Simulation summary

intermetallic GdHgPb (space group P63/mmc) | PBE | magnetic moment: 2.38 μB per atom
V4CrN5 (vanadium chromium nitride) (space group I4/m), constrained to the Ti4CrN5 lattice | PBEsol | magnetic moment: 0.04 μB per atom
intermetallic Fe6PtCo (space group P4/mmm) | PBEsol | magnetic moment: 2.25 μB per atom
MnFe3N (manganese iron nitride) (space group P4/mmm) | r²SCAN | magnetic moment: 2.23 μB per atom
magnetite (triiron tetraoxide), uniaxial [001] strain of +2%, laterally clamped | LDA | magnetic moment: 0.57 μB per atom; vs observed: unstrained Fe3O4 (magnetite, Fd-3m): saturation moment per atom = 0.586 μB (0 K)
La2CrVO6 (lanthanum chromium vanadium oxide) (space group P4/mmm) | PBE (remark: doubtful) | magnetic moment: 0.32 μB per atom
NiAs-type chromium(II) telluride, strained +5.4% in shear between [1-100] and [0001] | r²SCAN | magnetic moment: 2.00 μB per atom; vs observed: unstrained CrTe (P63/mmc): saturation moment per atom = 1.2 μB (extrapolated to 0 K)
Mn2Na2PAs (space group P4mm), ↑↓↑↓ spin stacking of (110) planes | revPBE | magnetic moment: 0.00 μB per atom
Co3Pt3Cu2 (space group R3m) | PBEsol | magnetic moment: 0.77 μB per atom
Na4NiFe2O6 (sodium nickel iron oxide) (space group C2/m) | r²SCAN | magnetic moment: 0.00 μB per atom
intermetallic Fe2Pt3Ni3 (space group P-4m2) | PBE | magnetic moment: 1.19 μB per atom
MnNiZn2Te4 (manganese nickel zinc telluride) (space group Pmm2), (001) in-plane biaxial strain of +1% | PBE (remark: doubtful: the k-mesh, or the interpolation on it, may be too coarse) | magnetic moment: 0.41 μB per atom
RuTiAl2 (space group Fm-3m) | r²SCAN | magnetic moment: 0.15 μB per atom
CrNiSe2 (chromium nickel selenide) (space group P-3m1), 2.5 GPa | PBEsol | magnetic moment: 0.57 μB per atom
FeCo2NiB4 (space group Pm) | r²SCAN | magnetic moment: 0.10 μB per atom
Sr2ZrOsO6 (strontium zirconium osmium oxide) (space group P4/mmm) | PBEsol | magnetic moment: 0.03 μB per atom
KCr3O8 (potassium chromium oxide) (space group C2/m) | rSCAN | magnetic moment: 0.25 μB per atom
gadolinium(III) nitride (GdN) (space group Fm-3m), 4 GPa | PBEsol | magnetic moment: 3.50 μB per atom; vs observed: GdN (Fm-3m) at ambient pressure: saturation moment per atom = 3.3 μB (0 K)
RbKV2F8 (rubidium potassium vanadium fluoride) (space group Pmmn) | PBE+U | magnetic moment: 0.00 μB per atom
Ni8CO (space group P4/mmm), spins ferromagnetic | PBE | magnetic moment: 0.26 μB per atom
Ta5V5N12 (tantalum vanadium nitride) (space group P321) | r²SCAN+rVV10 | magnetic moment: 0.10 μB per atom
CsCl-type iron monoaluminide, (001) in-plane biaxial strain of +1.6% | revPBE | magnetic moment: 0.37 μB per atom
VFeTiO5 (vanadium iron titanium oxide) (space group Cm) | PBEsol | magnetic moment: 0.00 μB per atom
FeZnTe2 (iron zinc telluride) (space group R3m) | LDA (remark: not the ground state) | magnetic moment: 0.85 μB per atom